DFT results

trigonal GaSbO4 [#152] was studied in MACE-MPA-0 (machine-learned potential), where its bulk modulus K equals 25 GPa.
SrCaTi2O6 [P4/mmm] (at 2.5 GPa) was studied in PBE, where its cell length a equals 3.893 Å, its lattice parameter c equals 7.783 Å, its calculated density equals 4.496 g/cm³, its ⟨d_NN⟩ equals 2.099 Å, its shortest O–neighbor distance in the first coordination shell equals 1.921 Å and its maximum distance from O to its first-shell neighbors equals 1.971 Å.
Measurements on GaN (wurtzite, P63mc) find a bulk modulus of 195 GPa. zinc-blende GaN was studied in PBEsol, where its bulk modulus K equals 188 GPa.
tetragonal WAl4 [#87] ((100) in-plane biaxial strain of +2.4%) was studied in SCAN, where its calculated band gap equals 0.00 eV.
tetragonal SrPbTi2O6 [#121] was studied in SevenNet-l3i5+D3(BJ) (machine-learned potential), where its volume per atom equals 12.1 Å^3/atom.
Within LDA, monoclinic HfZrCN [#11] (strained +3.38% in shear between [100] and [010]) is found to have a DOS near E_F (about ±0.2 eV) of 0.260 states/eV per atom.
trigonal ZrSnSe4 [#164] was studied in GW (G₀W₀@PBE), where its calculated E_g^dir equals 1.472 eV.
Within LDA, orthorhombic CuAlBr4 [#65] is found to have a m_e* of 0.27 m_e.
Within PBE, trigonal In3N2As [#156] is found to have a volume per atom of 20.0 Å^3/atom.
cubic Ag2CdPb [#225] (at the lattice parameters of Li2CdPb) was studied in LDA, where its DOS near E_F (about ±0.2 eV) equals 0.303 states/eV per atom and its mean carrier speed at the Fermi energy equals 11.19 10⁵ m/s.
cubic CoCu3 [#225] was studied in PET-OMat-S (machine-learned potential), where its lowest zone-center optical phonon frequency (negative if imaginary) equals 180.5 cm^-1.
tetragonal ordered Ge0.5Sn0.5TiS3 [#123] was studied in PET-OMAD-S (machine-learned potential) (remark: without LO-TO splitting), where its maximum zone-center phonon frequency (no LO-TO splitting) equals 428 cm^-1.
A sheet of In2GaSe2S (-0.75% uniaxial strain along a shortest lattice vector) was studied in CHGNet 0.3.0 (machine-learned potential), where its strain energy per atom equals 0.085 meV atom⁻¹ and its uniaxial stress (tension positive) equals -0.133 N/m.
tetragonal La2NiSiO6 [#123] was studied in PET-OMat-S (machine-learned potential), where its bulk modulus K equals 175 GPa.
rhombohedral GaAlO3 [#167] was studied in MACE-MPA-0 (machine-learned potential), where its volume per atom equals 9.5 Å^3/atom.
Within PBEsol, a 2D form of ordered Sn0.5Si0.5SSe (remark: doubtful) is found to have an E_vac − E_VBM of 5.94 eV.
Within PBE, Rb2ReF6 [P-3m1] is found to have an E_f of -2.50 eV per atom.
orthorhombic ordered CuMnP0.25As0.75 [#38] ((001) in-plane biaxial strain of -2%) was studied in PBEsol (remark: not the ground state; doubtful), where its magnetization M equals 0.78 Bohr magnetons per atom.
orthorhombic HfZr3Ti2N6 [#38] (+3% (001) biaxial strain, out-of-plane dimension fixed) was studied in PBE, where its DOS near E_F (about ±0.4 eV) equals 0.412 states/eV per atom, its strain energy per atom equals 36.75 meV atom⁻¹ and its mean in-plane stress (negative in compression) equals 16.22 GPa.
Within PBE, Hf3V3Al6C10 [P-3m1] (-2.25% biaxial strain in the (0001) plane, other dimensions held) is found to have a DOS near E_F (about ±0.4 eV) of 0.220 states/eV per atom.
Within EAM (force field), TiAgAl [P3m1] is found to have a lowest zone-center optical phonon frequency (negative if imaginary) of 67.63 cm^-1.
Within PBEsol, tetragonal In6AlBN8 [#111] is found to have a volume per atom of 13.2 Å^3/atom.
A 2D form of VAsBr (under an in-plane biaxial strain of +1%) was studied in PBE, where its DOS near E_F (about ±0.2 eV) equals 0.604 states/eV per atom, its spin polarization near the Fermi level equals -24.57 %, its strain energy per atom equals 2.296 meV atom⁻¹ and its mean in-plane 2D stress (positive = tensile) equals 0.816 N/m.
Mg2Zn3Te5 [R3m] was studied in MACE-MPA-0 (machine-learned potential), where its E_f equals -0.65 eV per atom.